GaAl4GeSb4 (#82) was studied in r²SCAN, where its magnetic moment per atom equals 0.00 Bohr magnetons per atom.
TaB2PO8 (#146) was studied in r²SCAN+rVV10, where its magnetic moment per atom equals 0.00 Bohr magnetons per atom.
Within vdW-DF-cx, antifluorite K2O (#225) is found to have a magnetic moment per atom of 0.00 Bohr magnetons per atom.
Ba2PdWO6 (#87) was studied in r²SCAN, where its magnetic moment per atom equals 0.00 Bohr magnetons per atom.
Within HSE, SrCuI3 (#119) is found to have a magnetic moment per atom of 0.00 Bohr magnetons per atom.
Within r²SCAN, Li2Si4O9 (#146) is found to have a magnetic moment per atom of 0.00 Bohr magnetons per atom.
NaTcO3 (Pm-3m) was studied in GGA-PBEsol, where its magnetic moment per atom equals 0.00 Bohr magnetons per atom.
Within r²SCAN, KB5C (#99) is found to have a magnetic moment per atom of 0.00 Bohr magnetons per atom.
Within r²SCAN+rVV10, Ga2OSe2 (#8) is found to have a magnetic moment per atom of 0.00 Bohr magnetons per atom.
Within r²SCAN+rVV10, RbKCl2F2 (#107) is found to have a magnetic moment per atom of 0.00 Bohr magnetons per atom.
KPtAg (#123) was studied in r²SCAN (remark: the magnetic order is undecided), where its magnetic moment per atom equals 0.11 Bohr magnetons per atom.
Within r²SCAN, Ti2VAlC2 (#194) is found to have a magnetic moment per atom of 0.00 Bohr magnetons per atom.
Within r²SCAN, HfAg (P4/nmm) is found to have a magnetic moment per atom of 0.00 Bohr magnetons per atom.
Within r²SCAN+rVV10, PbSnTe2 (#166) is found to have a magnetic moment per atom of 0.00 Bohr magnetons per atom.
Li6Tl2Si (Cmmm) was studied in r²SCAN, where its magnetic moment per atom equals 0.00 Bohr magnetons per atom.
Hf3AlB4 (#187) was studied in r²SCAN, where its magnetic moment per atom equals 0.00 Bohr magnetons per atom.
Within r²SCAN+rVV10, U3Fe3Sb4 (#220) is found to have a magnetic moment per atom of 0.00 Bohr magnetons per atom.
LiTiN3 (#12) was studied in r²SCAN+D4, where its magnetic moment per atom equals 0.00 Bohr magnetons per atom.
Within r²SCAN+D4, Bi2Po2Te (P-3m1) is found to have a magnetic moment per atom of 0.00 Bohr magnetons per atom.
BiCr3Se6 (#12) was studied in r²SCAN+rVV10, where its magnetic moment per atom equals 0.90 Bohr magnetons per atom.
Within r²SCAN, SrPtSiN (#129) is found to have a magnetic moment per atom of 0.00 Bohr magnetons per atom.
NiMnIn2O6 (#146) was studied in r²SCAN+U, where its magnetic moment per atom equals 0.50 Bohr magnetons per atom.
BiHg3S4Cl (P63mc) was studied in r²SCAN, where its magnetic moment per atom equals 0.00 Bohr magnetons per atom.
GdHf3H8 (#221) was studied in r²SCAN (remark: the magnetic order is undecided), where its magnetic moment per atom equals 0.60 Bohr magnetons per atom.